DFT-PBEsol run on Sc4Sb4Se8Te3S, nanosheet (remark: doubtful: the cell and its end members may not have kept one structure) finished: E_mix (reference: ScSbSe2Te and ScSbSe2S sheets of the same type) = -1.301 meV atom⁻¹